| crystal | case | method | remark | initial-state O 1s binding-energy shift (relative to its element's mean in the defect-free film) [eV] | initial-state O 1s binding-energy shift (relative to the same atom without the defect) [eV] |
|---|---|---|---|---|---|
| underdense amorphous InGaZnO4 of density 5.53 g/cm³ | O atom (bonded to 1 In, 1 Ga and 2 Zn; 2.92 Å from the defect) at an O vacancy holding one H (charge -1; as H on metal; the missing O was bonded to 3 In and 1 Zn; nearest metals In at 1.7 Å, Zn at 2.0 Å, In at 2.5 Å, In at 2.7 Å and In at 2.8 Å) | r2SCAN | not checked against measurements; a learned potential made the glass; it may ionize in a larger cell; metals trap two of the electrons, and in HSE06 such forms are almost never as stable as charge +1; without the cell's charged background, about 0.2 eV higher per unit of positive charge; with the core hole its sign may differ | 0.04 | 0.03 |